Calculated properties

[r2SCAN meta-GGA] ZrScAg3Hg3 (Pm, No. 6): mean interatomic distance between mercury and its 12 nearest neighbouring atoms = 3.066 Å, mean interatomic distance between silver and its 12 nearest neighbouring atoms = 3.049 Å